According to r²SCAN+rVV10, RuO4 adsorbed on amorphous HfO2 bearing 6.7 fluorine atoms per square nanometer (slab cell with a surface area of 1.19 nm²) (remark: one patch of a glass that a learned potential made; the slab has a lower form) has a minimum O(molecule)–Hf(surface) distance of 2.43 angstrom and a net QTAIM (Bader) charge of the adsorbed species of -0.17 e.